transition-state theory on HSE06-D3(BJ)//r2SCAN+rVV10 gives methoxo(methyl)bis(methylcyclopentadienyl)hafnium adsorbed on a full inhibitor layer of (dimethylamino)trimethylsilane (bound by SiMe3(NMe2) + H* → SiC3H9* + C2H7N; 2.8 per nm²), less one molecule per cell, on amorphous SiO2 with 4.1 OH per nm² (1.45 nm² cell, gas at 10 Pa) (remark: not checked against measurements; one patch of a glass that a learned potential made; the slab has a lower form; with estimated vibrations) a log10 of the equilibrium fractional coverage by the intact molecule, ignoring reactions (250 °C) of -5.7.